First-principles data

compound; symmetry; theory; volume [Å³/atom]
L10 NiPt; -; DFT-r2SCAN; 13.1
Mg6Ti9N16; R-3m; DFT-r2SCAN; 10.1
BiSe2; P-3m1; rev-vdW-DF2; 26.9
Cu2Si2O5; P1, no. 1; r2SCAN+U+rVV10; 14.2